ScN (Fm-3m), in tension along [110], other stresses relaxed
functional: r2SCAN meta-GGA
remark: past the first instability in r2SCAN
ε_trans along [001] at ε_axial = +22.5%: -5.3 %
ε_trans along [001] at ε_axial = +25%: -5.8 %
ε_trans along [001] at ε_axial = +27.5%: -6.2 %
ε_trans along [001] at ε_axial = +30%: -6.6 %
ε_trans along [001] at ε_axial = +32.5%: -6.9 %
ε_trans along [001] at ε_axial = +35%: -7.3 %

molybdenum (Im-3m), ordered alloy with osmium at a site fraction x = 1/16 on the molybdenum sublattice, Mo15Os (Pm-3m), neutral cell, [100] uniaxial tension with lateral and shear stresses relaxed
functional: r2SCAN meta-GGA
ε_trans along [010] at ε_axial = +12.5%: -3.5 %
ε_trans along [010] at ε_axial = +13.8%: -4.0 %
ε_trans along [010] at ε_axial = +15%: -4.6 %

indium phosphide (F-43m), ordered alloy with boron at a site fraction x = 1/8 on the indium sublattice, charge-neutral In7BP8 cell with F-43m symmetry, under [111] uniaxial tensile stress, remaining stresses zero
functional: r2SCAN meta-GGA
ε_trans along [1-10] at ε_axial = +1%: -0.2 %
ε_trans along [1-10] at ε_axial = +2.5%: -0.5 %
ε_trans along [1-10] at ε_axial = +3.8%: -0.8 %
ε_trans along [1-10] at ε_axial = +4.4%: -0.9 %
ε_trans along [1-10] at ε_axial = +5%: -1.0 %

cubic indium arsenide (F-43m), stretched along [221], otherwise unconstrained
functional: r2SCAN meta-GGA
transverse strain ε⊥ orthogonal to [1-10] and the load under an applied tensile strain of 1%: -0.4 %
transverse strain ε⊥ orthogonal to [1-10] and the load under an applied tensile strain of 2.5%: -1.1 %
transverse strain ε⊥ orthogonal to [1-10] and the load under an applied tensile strain of 5%: -2.1 %
transverse strain ε⊥ orthogonal to [1-10] and the load under an applied tensile strain of 7.5%: -3.3 %
transverse strain ε⊥ orthogonal to [1-10] and the load under an applied tensile strain of 10%: -4.4 %
transverse strain ε⊥ orthogonal to [1-10] and the load under an applied tensile strain of 12.5%: -5.6 %